Calculations on Ag₂In₂Te₃Se in C2 with r2SCANh yield a net spin moment of 0.00 μ_B/atom. Calculations on Ac₃N₂ in R-3m with r2SCAN+D4 yield a net spin moment of 0.00 μ_B/atom. Calculations on V₃SiC in Cmcm with DFT (r2SCAN) yield a net spin moment of 0.00 μ_B/atom. With r2SCAN+rVV10, we obtain for LiLaSb in P6₃/mmc a net spin moment of 0.18 μ_B/atom.